Simulation summary

Task: estimate the HSE06-D3(BJ)//r2SCAN+rVV10 result for the etch step (*Si)2(*SiH)SiF + HF(g) + H2O(g) → (*Si)2SiF2 + *SiH2 + H2O(g) (HF breaking the Si-Si dimer bond, with H2O as the proton's relay; biaxially strained by +2%) on Si(100)-(2×1), with one H on each dimer atom (1.23 nm² cell) (remark: r2SCAN+rVV10 missed its lab check on barriers; a higher saddle may lie on the way; the saddle covers only part of the step).
Answer: activation energy E_a with respect to the adsorbed reactant state 1.02 eV, TS energy relative to isolated reactants 0.29 eV and reverse barrier height measured from the adsorbed product state 1.93 eV

Q: What does RPBE//r2SCAN+rVV10 give for the reaction O-H* + Si(nPr)(OMe)3 → O-Si(OMe)3* + C3H8 (first ligand exchange) on non-crystalline SiO2 with 4.1 surface OH per nm² (1.45 nm² surface cell) (remark: r2SCAN+rVV10 missed its lab check on barriers; one patch of a glass that a learned potential made)?
A: The energy barrier measured from the adsorbed state is 2.39 eV, the E_TS relative to separated reactants is 2.44 eV, the activation energy of the reverse reaction starting from the adsorbed products is 3.54 eV and the energetic span of the reaction path, desorption included (largest rise from any state to a later one) is 2.44 eV.